Calculated properties

According to DFT-HSE06, a (101̄0) thin film of Cu3 Mg1 Zn2 (about 11 Å thick, with Ni for the outermost Cu) has a WF of 4.1 eV. At the DFT-r2SCAN level, an iron dopant on a ruthenium site in tetragonal Ge1 P1 Ru2 Sr1 (No. 107) (1 in 10) shows a lattice constant a of 4.147 Å, a unit-cell edge length c of 10.66 Å, a doped-site bond distance d_avg, averaged over the 4 nearest neighbours of 2.294 Å and a change in average atomic volume of -0.737 %. According to DFT-PBEsol, a (110) thin film of Al2 Cr1 Mn1 (about 10 Å thick, with Ga for the outermost Al) (remark: doubtful) has a density of states N(E) averaged over approximately E_F ± 0.2 eV of 0.573 states/eV per atom and a largest atomic spin magnetic moment of 1.260 Bohr magnetons. According to DFT-HSE06, a (101̄1) thin film of Ba1 Fe2 H6 (about 9 Å thick (on the ordered crystal's own axes)) has a WF of 3.3 eV. At the DFT-HSE06 level, tetragonal Au2 Co1 Sc3 (No. 123) shows a density of states N(E) averaged over approximately E_F ± 0.4 eV of 0.495 states/eV per atom, a degree of spin polarisation around E_F of 3.61 % and a largest atomic spin magnetic moment of 1.755 Bohr magnetons. According to SevenNet-l3i5+D3(BJ) (machine-learned potential), monoclinic Cd1 Cu2 S1 Si1 Te3 (No. 7) has a bulk modulus B_0 of 56 GPa. At the BEEF-vdW level, a copper dopant on a chromium site in tetragonal As2 Ca1 Cr1 Ni1 (No. 119) (1 in 5) shows a density of states N(E) averaged over approximately E_F ± 0.4 eV of 0.557 states/eV per atom, a degree of spin polarisation around E_F of 23.93 %, a total spin moment m_s of the cell of 5.793 Bohr magnetons and a largest atomic spin magnetic moment of 1.949 Bohr magnetons. According to DFT (LDA), monoclinic Pb6 S2 Se1 Te3(010) (No. 12) (13.2 Å film) has a VBM depth below vacuum of 4.9 eV. At the HISS level, monoclinic ordered In₀.₅Ga₀.₅P(010) (No. 8) (6.0 Å film) shows a VBM depth below vacuum of 6.0 eV. According to DFT-r2SCAN, monoclinic Co3 Ni1 Sn2 Y4 (No. 8) has a density of 6.686 g/cm^3, an avg. NN distance r_NN of 2.636 Å, a lattice constant a of 7.670 Å, a b lattice parameter of 7.676 Å, a unit-cell edge length c of 7.248 Å and a conventional unit-cell parameter β of 105.3 degrees. According to DFT (LDA), Sc substituting for Be (site 2 of 2) in BeP2 (C2/c) (1 in 8) (remark: doubtful: it includes the strain energy of another functional's geometry) has a substitutional energy of 0.8 eV. According to SG4, TaWMoP3 (R3) has a density of states N(E) averaged over approximately E_F ± 0.4 eV of 0.452 states/eV per atom.